DFT results

Compound  Space group  System  Functional  Remark  Formation energy [eV atom⁻¹]
HfZrGe2  P21/m  4 + 4 superlattice  optB88-vdW  doubtful: it includes the strain energy of another functional's geometry  -0.7
Th2SnPbS6  Pm  1 + 1 superlattice  MACE-MPA-0+D3(BJ) (machine-learned potential)  -  -1.5
CsScCdS3  Cmcm  -  DFT-PBEsol  -  -1.4
tantalum monophosphide (TaP)  I4_1md  -  DFT-PBEsol  -  -1.0
Ba3SSe2  P-3m1  -  DFT-PBEsol  -  -2.1
Sr2CaNBi  P4/mmm  -  DFT-PBEsol  -  -1.0
LaTa2Sn2  I4/mmm  -  BEEF-vdW  doubtful: it includes the strain energy of another functional's geometry  -0.2
Hf2V2FeRuNi2  Pmm2  1 + 1 superlattice  DFT-PBEsol  -  -0.3
Pb2Mg2Sn2Te3Se3  Pm  1 + 1 superlattice  rMS-RPBEl  doubtful: it includes the strain energy of another functional's geometry  -0.5
BaSrCaMg  Pmm2  3 + 3 superlattice  DFT-PBEsol  -  0.0
Cr3Si-type Mo3Al  -  -  PET-MAD-S 1.6 (machine-learned potential)  -  -0.2
Sc2Ir4SnGe  P4/mmm  1 + 1 superlattice  DFT-PBEsol  -  -0.7
Rb2CuAuC4  P4/mmm  3 + 3 superlattice  PET-MAD-S 1.6 (machine-learned potential)  -  0.1
ZrNbC  P-3m1  2 + 2 superlattice  SCAN+rVV10  -  -0.6
ordered Hf0.5Ti0.5V3  P4mm  1 + 1 superlattice  DFT-HSE06  -  0.1
NbIrCo2  Ama2  -  BEEF-vdW  doubtful  -0.3
Tl2K2SeS  P2_1/c  2 + 2 superlattice  PET-OMat-S (machine-learned potential)  -  -0.7
ordered Ta1.5Nb1.5Te  R-3  2 + 2 superlattice  PET-MAD-S 1.6 (machine-learned potential)  -  -0.1
Co2ZrGe2  I4/mmm  -  RPA@r2SCAN  -  -0.5
V5Cu  P4/mmm  -  DFT-PBEsol  -  0.1
VPd2  Immm  -  DFT-r2SCAN  -  -0.3
TaNbZn4Tl2  P4/mmm  1 + 1 superlattice  DFT-HSE06  doubtful: it includes the strain energy of another functional's geometry  0.1
SrCaGe2N2  P4mm  1 + 1 superlattice  DFT-r2SCAN  -  -0.7
BeHgSiGeAs4  I-4  3 + 3 superlattice  MACE-MPA-0 (machine-learned potential)  -  0.0